Relaxed structures from a DFT study of P on Si's site next to Ti on Hf's site in HfSiO4 (I41/amd)

They can include metastable forms, forms that only their symmetry keeps from distorting, and reference structures, such as a clean host or a free molecule. Many lattices were held, and may come from another functional. Learned potentials proposed many of the starting structures, and made any amorphous part.

A supercell with the defect (29 Hf, 120 O, 1 P, 29 Si and 1 Ti atoms, charge -1, net moment 2 μB), relaxed in HSE06:
180
Lattice="9.8718 3.2906 8.9562 3.2906 -9.8718 -8.9562 -3.2906 9.8718 -8.9562" pbc="T T T"
O -0.006 0.431 -16.754
Si 0.001 1.644 -15.673
O 1.222 -1.649 -15.266
O 1.214 1.651 -14.592
Hf 3.292 1.647 -14.181
O 3.29 -0.426 -13.761
O -0.015 3.72 -13.104
Si 3.294 -1.644 -12.686
Hf 0 1.644 -12.688
O 2.079 -4.937 -12.272
O 2.08 1.657 -12.279
O 4.507 1.653 -12.276
O 2.082 -1.648 -11.601
O 4.511 -1.641 -11.604
Si 3.296 -4.935 -11.196
Si 3.291 1.661 -11.193
Hf 0.007 4.938 -11.193
O 0.011 0.432 -10.786
O 6.578 0.433 -10.806
O -0.009 2.857 -10.787
O 6.586 2.859 -10.795
O 3.308 -6.151 -10.119
O 3.309 -3.717 -10.121
O 3.29 0.434 -10.124
O 3.29 2.866 -10.107
Hf 3.29 -8.227 -9.704
Hf 3.282 -1.642 -9.704
Si -0.001 1.645 -9.705
Si 6.575 1.645 -9.714
Hf 3.293 4.984 -9.681
O 1.217 -1.649 -9.286
O 5.372 -1.643 -9.29
O -1.217 4.939 -9.28
O 1.204 4.928 -9.298
O 5.382 4.923 -9.299
O 5.372 -4.93 -8.629
O 1.211 1.644 -8.622
O 5.364 1.636 -8.632
O 7.783 1.64 -8.627
O -1.286 8.224 -8.644
Hf 3.292 -4.935 -8.212
Si 6.583 -1.645 -8.203
Hf 3.288 1.654 -8.219
Si 0.003 4.937 -8.206
Si 6.583 4.938 -8.207
O 3.296 -7.015 -7.799
O 3.292 -2.856 -7.803
O 3.287 -0.432 -7.807
O 3.292 3.684 -7.77
O 3.307 6.104 -7.83
O 6.581 -2.861 -7.131
O 6.585 -0.43 -7.13
O 0.007 3.72 -7.127
O 6.579 3.717 -7.134
O -0.009 6.14 -7.112
O 6.595 6.137 -7.11
Hf 6.581 -4.937 -6.716
Si 3.288 -1.642 -6.722
Hf -0.001 1.645 -6.716
Hf 6.578 1.647 -6.714
Si 3.295 4.938 -6.732
Hf 0.009 8.226 -6.73
O 2.079 -4.935 -6.32
O 4.504 -4.937 -6.305
O 2.072 1.627 -6.302
O 4.505 1.63 -6.305
O 8.662 1.645 -6.303
O 2.128 8.227 -6.154
O 4.58 8.225 -5.997
O 2.079 -1.636 -5.635
O 4.504 -1.644 -5.649
O 8.659 -1.647 -5.645
O 2.085 4.936 -5.63
O 4.499 4.94 -5.623
O 8.663 4.925 -5.633
Si 3.283 -4.938 -5.229
Hf 6.58 -1.645 -5.223
Si 3.289 1.633 -5.229
Si 9.882 1.645 -5.226
Hf 0.001 4.938 -5.224
Hf 6.585 4.939 -5.222
P 3.307 8.226 -5.193
O 6.585 -6.15 -4.824
O 6.578 -3.729 -4.817
O -0.009 0.432 -4.811
O 6.583 0.438 -4.817
O 0.006 2.859 -4.81
O 6.577 2.86 -4.823
O 0.001 7.011 -4.805
O 6.638 6.997 -4.79
O 3.283 2.852 -4.151
O 3.26 7.051 -4.166
O 3.26 9.402 -4.166
O 3.281 -3.724 -4.147
O 9.872 -3.716 -4.137
O 3.29 0.428 -4.14
O 9.879 0.432 -4.143
O 9.888 2.86 -4.147
Hf 3.29 4.9 -3.752
Si 6.58 -4.942 -3.731
Hf 3.291 -1.649 -3.729
Hf 9.863 -1.641 -3.72
Si -0.001 1.645 -3.73
Si 6.581 1.652 -3.73
Si 6.591 8.224 -3.731
O 5.36 -1.646 -3.36
O 7.791 -1.644 -3.361
O 1.206 -1.633 -3.315
O 1.218 4.938 -3.325
O 5.363 4.934 -3.319
O 7.795 4.914 -3.316
O 5.355 -4.962 -2.669
O 7.806 -4.962 -2.668
O 5.356 1.67 -2.668
O 7.807 1.674 -2.669
O 5.354 8.222 -2.669
O 1.214 1.64 -2.65
O 7.789 8.227 -2.628
Si 6.575 -1.645 -2.268
Hf 9.862 -4.92 -2.231
Hf 3.299 1.631 -2.234
Hf 9.864 1.641 -2.236
Si 6.579 4.92 -2.236
Hf 3.288 8.227 -2.204
O 3.279 -2.858 -1.828
O 9.856 -2.849 -1.817
O 3.282 -0.44 -1.826
O 9.857 -0.434 -1.818
O 3.284 3.722 -1.838
O 3.291 6.148 -1.849
O 6.581 -2.912 -1.283
O 6.581 -0.378 -1.284
O 6.578 6.148 -1.167
O 6.555 10.298 -1.166
O 6.576 3.716 -1.149
Si 3.291 4.937 -0.757
Si 3.256 -1.65 -0.73
Si 9.86 -1.641 -0.711
Hf 6.585 1.599 -0.725
Hf 6.59 8.223 -0.747
O 11.09 -4.927 -0.331
O 2.073 1.637 -0.331
O 4.493 1.65 -0.343
O 8.672 1.661 -0.343
O 4.5 8.224 -0.338
O 11.131 -1.643 0.313
O 4.503 4.945 0.325
O 8.659 4.939 0.334
O 4.389 -1.648 0.407
O 8.726 -1.643 0.431
Ti 6.509 -1.645 0.593
Si 3.29 1.642 0.747
Si 9.871 1.646 0.75
Hf 6.581 4.929 0.738
Hf 6.565 11.515 0.747
O 6.595 0.478 1.126
O 6.581 2.898 1.186
O 6.584 7.015 1.151
O 6.576 9.438 1.155
O 3.279 0.441 1.843
O 9.886 0.445 1.845
O 3.294 2.863 1.821
O 9.867 2.863 1.828
Hf 9.867 -1.645 2.228
Si 6.584 1.644 2.223
Si 6.584 8.224 2.237
O 5.365 4.953 2.652
O 7.798 4.956 2.655
O 5.374 1.648 3.326
O 7.788 1.641 3.331
O 7.795 8.222 3.322
Hf 9.873 1.64 3.734
Si 6.581 4.951 3.729
O 9.926 -0.42 4.165
O 6.588 3.731 4.805
Hf 6.578 1.682 5.203
O 8.648 1.637 5.63
O 8.655 4.944 6.306
Si 9.859 1.644 6.716
O 9.843 2.861 7.792
